Simulation summary

With PBEsol, we obtain for FeCo₆Pt [P4/mmm, #123] an a of 3.561 Å, a c lattice constant of 7.109 Å, a density of 11.13 g/cc, a nearest-neighbor distance averaged over all atoms of 2.486 Å, a shortest Pt–neighbor distance in the first coordination shell of 2.518 Å and a longest Pt–neighbour distance in the first coordination sphere of 2.557 Å. With r2SCAN, we obtain for B2 NiAl an a of 2.862 Å, a density of 6.072 g/cc, a nearest-neighbor distance averaged over all atoms of 2.478 Å, a shortest Al–neighbor distance in the first coordination shell of 2.478 Å and a longest Al–neighbour distance in the first coordination sphere of 2.478 Å. Experimentally, it has a = 2.88 Å (CsCl type, 298 K) and a density of 5.86 g/cm³. Calculations on Ti₂MoCo [P4/mmm, #123] with PBEsol yield an a of 3.040 Å, a c lattice constant of 6.054 Å, a density of 7.440 g/cc and a nearest-neighbor distance averaged over all atoms of 2.613 Å. Calculations on SnGeSi [Cm, #8] with PBEsol yield an a of 13.70 Å, a cell parameter along the b axis of 4.150 Å, a c lattice constant of 5.895 Å, a density of 4.802 g/cc, a nearest-neighbor distance averaged over all atoms of 2.454 Å and a conventional-cell β of 115.1 degrees. With PBEsol, we obtain for Li₂NiIn [F4̄3m, #216] (under biaxial strain of +2.4% in the (111) plane) an a of 6.199 Å, a density of 5.230 g/cc, a nearest-neighbor distance averaged over all atoms of 2.611 Å, a shortest Ni–neighbor distance in the first coordination shell of 2.600 Å, a longest Ni–neighbour distance in the first coordination sphere of 2.712 Å and a strain perpendicular to the (111) plane of -0.980 %. With PBE, we obtain for BiRuO₃ [R3c, #161] (under biaxial strain of -1.6% in the (0001) plane) an a of 5.703 Å, a c lattice constant of 13.14 Å, a density of 9.636 g/cc, a nearest-neighbor distance averaged over all atoms of 2.120 Å, a shortest O–neighbor distance in the first coordination shell of 2.059 Å and a longest O–neighbour distance in the first coordination sphere of 2.063 Å. With PBE, we obtain for 4H-SiC [P63mc] an a of 3.094 Å, a c lattice constant of 10.13 Å, a density of 3.172 g/cc, a nearest-neighbor distance averaged over all atoms of 1.894 Å, a shortest Si–neighbor distance in the first coordination shell of 1.893 Å and a longest Si–neighbour distance in the first coordination sphere of 1.905 Å. When SiC (P63mc) is measured, a = 3.079, c = 10.073 Å (4H) and the density is 3.2 g/cm³ (4-layer polytype, ceramic, sintered, mixed 4H/6H, powder with 1.69 wt% O). Calculations on Hf3W3C5 [Cm] with r2SCAN yield an a of 5.475 Å, a cell parameter along the b axis of 9.467 Å, a c lattice constant of 5.495 Å, a density of 14.20 g/cc, a nearest-neighbor distance averaged over all atoms of 2.124 Å and a conventional-cell β of 109.6 degrees. With r2SCAN, we obtain for Nb4AsP3 [C2] an a of 4.763 Å, a cell parameter along the b axis of 11.52 Å, a c lattice constant of 4.763 Å, a density of 6.857 g/cc, a nearest-neighbor distance averaged over all atoms of 2.545 Å and a conventional-cell β of 90.39 degrees. With PBEsol, we obtain for Ni₈Ge₃Si₅ [Pm, #6] (under biaxial strain of -2.25% in the (001) plane) an a of 5.105 Å, a cell parameter along the b axis of 3.281 Å, a c lattice constant of 11.50 Å, a density of 7.138 g/cc, a nearest-neighbor distance averaged over all atoms of 2.270 Å and a shortest Si–neighbor distance in the first coordination shell of 2.248 Å. With PBE, we obtain for MgZn₄O₅ [R3m, #160] (under biaxial strain of -1.5% in the (0001) plane) an a of 3.218 Å, a c lattice constant of 40.37 Å, a density of 5.033 g/cc, a nearest-neighbor distance averaged over all atoms of 1.985 Å, a shortest O–neighbor distance in the first coordination shell of 1.968 Å and a longest O–neighbour distance in the first coordination sphere of 1.995 Å. With PBE, we obtain for LiMo₃O₄ [Cmmm, #65] (at 20 GPa) an a of 6.087 Å, a cell parameter along the b axis of 8.922 Å, a c lattice constant of 2.672 Å, a density of 8.210 g/cc, a nearest-neighbor distance averaged over all atoms of 1.911 Å and a ⟨d⟩ from the Mo site to its 6 NNs of 2.186 Å.